Simulation summary

Within ωB97X-D3(BJ), gaseous InHMeCl⁻ (doublet, anion of: chlorohydrido(methyl)indium) is found to have a net Hirshfeld charge on the In atom of 0.04 e, a Hirshfeld atomic charge of the terminal H on the In centre of -0.22 e, a Hirshfeld charge of the methyl ligand of -0.33 e, a net Hirshfeld charge on the Cl atom of -0.49 e, a Hirshfeld spin population on the In atom of 0.75 and a Hirshfeld spin on the terminal H bound directly to the central In of 0.09.